DFT results

At the DFT-PBE level, the (001) face of SiGe (#15) (film thickness: 5.6 Å, termination: H) (remark: doubtful: it includes the strain energy of another functional's geometry) shows a surface energy relative to the bulk and H2 molecules of 0.449 J/m².